First-principles data

LiY2RuO6 (space group No. 14); AM05 (remark: not the ground state); net magnetic moment μ 0.30 μ_B/atom
Mn2AuGe (space group P4/mmm); r²SCAN+SOC; net magnetic moment μ 2.06 μ_B/atom